{"formula": "HfMn2Si2", "sg": "I4/mmm, #139", "xc": "r2SCAN", "maximum ρλ over the transport axes [×10⁻¹⁶ Ω m²]": 16.8, "transport spin polarisation [%]": 46}
{"formula": "LuNi", "sg": "Pnma, #62", "xc": "r2SCAN", "maximum ρλ over the transport axes [×10⁻¹⁶ Ω m²]": 24.4}
{"formula": "Bi3Se6Sn", "sg": "P21/m, #11", "xc": "r²SCAN+rVV10", "maximum ρλ over the transport axes [×10⁻¹⁶ Ω m²]": 818}
{"formula": "B2CaLaNi6Pd2", "sg": "P6/mmm, #191", "xc": "r2SCAN", "maximum ρλ over the transport axes [×10⁻¹⁶ Ω m²]": 41.5}
{"formula": "In2Sn5", "sg": "R-3m, #166", "xc": "r2SCAN", "maximum ρλ over the transport axes [×10⁻¹⁶ Ω m²]": 8.75}
{"formula": "Ir2MgSc2", "sg": "Immm, #71", "xc": "r2SCAN", "maximum ρλ over the transport axes [×10⁻¹⁶ Ω m²]": 20.4}
{"formula": "AuLaSn", "sg": "P63/mmc, #194", "xc": "r2SCAN", "maximum ρλ over the transport axes [×10⁻¹⁶ Ω m²]": 227}
{"formula": "InPdU", "sg": "P-62m, #189", "xc": "r2SCAN", "maximum ρλ over the transport axes [×10⁻¹⁶ Ω m²]": 46.6}
{"formula": "CSb3Zr5", "sg": "P63/mcm, #193", "xc": "r2SCAN", "maximum ρλ over the transport axes [×10⁻¹⁶ Ω m²]": 35.9}
{"formula": "GaHfIrNi", "sg": "I-4m2, #119", "xc": "r2SCAN", "maximum ρλ over the transport axes [×10⁻¹⁶ Ω m²]": 45.9}
{"formula": "Y4Ni3Ge12", "sg": "Pmm2", "xc": "r2SCAN", "maximum ρλ over the transport axes [×10⁻¹⁶ Ω m²]": 143}
{"formula": "Pd5Zn3", "sg": "Pbam, #55", "xc": "r2SCAN", "maximum ρλ over the transport axes [×10⁻¹⁶ Ω m²]": 29.6}
{"formula": "AuGeSi", "sg": "Pmm2, #25", "xc": "r2SCAN", "maximum ρλ over the transport axes [×10⁻¹⁶ Ω m²]": 249}
{"formula": "Cu5Ni5Y2", "sg": "Pmmm, #47", "xc": "r2SCAN", "maximum ρλ over the transport axes [×10⁻¹⁶ Ω m²]": 16.2}
{"formula": "C3Ge3Hf2Ti4", "sg": "C2/c, #15", "xc": "r2SCAN", "maximum ρλ over the transport axes [×10⁻¹⁶ Ω m²]": 26.2}
{"formula": "Ca2NiPd3", "sg": "R-3m, #166", "xc": "r2SCAN", "maximum ρλ over the transport axes [×10⁻¹⁶ Ω m²]": 17.4, "transport spin polarisation [%]": 0.0}
{"formula": "CuPd5", "sg": "C2/m, #12", "xc": "r2SCAN", "maximum ρλ over the transport axes [×10⁻¹⁶ Ω m²]": 9.64, "transport spin polarisation [%]": 12}
{"formula": "Ga3SnSr2", "sg": "Fmmm, #69", "xc": "r2SCAN", "maximum ρλ over the transport axes [×10⁻¹⁶ Ω m²]": 67.4}
{"formula": "In2Pd3Sr2", "sg": "C2/m, #12", "xc": "r2SCAN", "maximum ρλ over the transport axes [×10⁻¹⁶ Ω m²]": 27.2}
{"formula": "Ga2Pd6Sb", "sg": "P-62m, #189", "xc": "r2SCAN", "maximum ρλ over the transport axes [×10⁻¹⁶ Ω m²]": 15.2}
{"formula": "LaRu2Si2", "sg": "I4/mmm, #139", "xc": "r2SCAN", "maximum ρλ over the transport axes [×10⁻¹⁶ Ω m²]": 24.7}
{"formula": "Ba2MgAg4Zn3", "sg": "P-4m2", "xc": "r2SCAN", "maximum ρλ over the transport axes [×10⁻¹⁶ Ω m²]": 20.2}
{"formula": "RhIrGa2", "sg": "P4/mmm", "xc": "r2SCAN", "maximum ρλ over the transport axes [×10⁻¹⁶ Ω m²]": 15.4}
{"formula": "Au3BiSr2Zn4", "sg": "P-4m2, #115", "xc": "r2SCAN", "maximum ρλ over the transport axes [×10⁻¹⁶ Ω m²]": 99.9}